| compound | space group | theory | average Si-site bond length (5 nearest neighbors) [Å] |
|---|---|---|---|
| ZrSiO4 (zirconium(IV) silicate) | #11 | PBEsol | 1.737 |
| ZrSi3O8 | Pm | PBEsol | 1.737 |
| SnPbSi2P2As2 | #8 | PBEsol | 2.511 |